Calculated properties

compound & system & method & remark & result \\
\hline
missing O atom near the interface of amorphous La2O3 with amorphous SiO2 & z = 4.0 Å into a-La2O3 (z = 0 at interface 2), bonding neighbors: 4 La & HISS & one site in one model; the glass itself may hold the carrier; the same calculation in HSE06 missed its lab check & (0/-1) charge transition level above the VBM of amorphous La2O3 4.86 eV \\
missing O atom near the interface of amorphous La2O3 with amorphous HfO2 & at a depth of 1.3 Å in amorphous HfO2 from interface 1, with 3 Hf and 1 La nearest neighbors & DFT (r2SCAN) & one site in one model; a metastable level in HSE06; the glass itself may hold the carrier; not converged with the cell's size; the same calculation in HSE06 missed its lab check & (-1/-2) charge transition level above the VBM of amorphous La2O3 3.53 eV \\